When F on O's site next to In on Sn's site in rutile SnO2 (P42/mnm) (charge +1, spin 1/2, about Cs symmetry, nucleus: Sn with 6 O at 2.05 to 2.08 Å, 4.87 Å from the atom with the most spin, mean of 2 alike) is calculated with DD-PBE0 on HSE06 geometries (remark: the isotropic part lacks core polarization), the ¹¹⁹Sn isotropic hyperfine parameter is 13.7 MHz and the ¹¹⁹Sn dipolar hyperfine coupling T (A∥ = a$_{iso}$ + 2T) is -0.80 MHz.